Calculated properties

HgF (space group I4/mmm); HSE06+D3(BJ); calculated lowest direct bandgap: 3.474 eV
MgZnPbMnO6 (space group R3); r²SCAN+rVV10 (remark: doubtful: it includes the strain energy of another functional's geometry); ΔEf: -1.88 eV atom⁻¹
CsCdAs3O6 (space group R3); MACE-MPA-0 (machine-learned potential); ΔEf: -1.41 eV atom⁻¹
Rb2CaMgSb2 (space group P-4m2); hybrid DFT (HSE06); ΔEf: -0.78 eV atom⁻¹